Computed values

Q: What does HSE06 give for interstitial Si near the interface of SiO2 on Si(001) (model 3) (2.3 Å into the amorphous SiO2 from interface 1, bonded to 2 O + 2 Si at charge +2, bonded to 3 Si at charge -2) (remark: one site in one model; one charge is only metastable; its depth differs with its charge; this method missed its lab check)?
A: The trap energy E<sub>T</sub> − E<sub>V</sub> for the -1/-2 transition, referenced to the Si valence band is 2.27 eV, the depth of the (-1/-2) transition level below the Si conduction band edge is -1.14 eV, the thermodynamic transition level ε(-1/-2) relative to the valence band maximum of amorphous SiO<sub>2</sub> is 5.72 eV and the separation between the amorphous SiO<sub>2</sub> conduction-band edge and the -1/-2 trap level, E<sub>C</sub> − E<sub>t</sub> is 1.76 eV.

Q: What does HISS give for the O interstitial near the interfaces of a HfO<sub>2</sub>/SiO<sub>2</sub>/Si(001) gate stack (0.8 Å into Si, measured from interface 1, the upper (001) Si face in contact with SiO<sub>2</sub>, 2 Si bonds (q = 0), 2 Si bonds (q = -2)) (remark: one site in one model; one charge is only metastable; the defect moves or rebonds away from this site; not converged with the cell's size; its depth differs with its charge; the same calculation in HSE06 missed its lab check)?
A: The trap energy E<sub>T</sub> − E<sub>V</sub> for the 0/-1 transition, referenced to the Si valence band is 6.01 eV and the trap energy E<sub>T</sub> − E<sub>V</sub> for the -1/-2 transition, referenced to the Si valence band is -3.52 eV.